First-principles data

Mn10Pb3Sn3 (space group P-62m) | r²SCAN | bulk elastic modulus 46 GPa
Rh2Y (space group Fd-3m) | r²SCAN | bulk elastic modulus 167 GPa
AlMn8Zr2Hf (space group P3m1) | r²SCAN | bulk elastic modulus 80 GPa
UPb2TeO8 (space group P2_1/c) | r²SCAN+rVV10 | bulk elastic modulus 85 GPa
Cd4CaO5 (space group P-6m2) | r²SCAN | bulk elastic modulus 113 GPa
AlSb24As7S48 (space group Cm) | r²SCAN+D4 | bulk elastic modulus 22 GPa
Zr4BN3 (space group R-3m) | r²SCAN+rVV10 | bulk elastic modulus 236 GPa
Bi8Al7Cr(BO3)16 (space group P1) | r²SCAN | bulk elastic modulus 28 GPa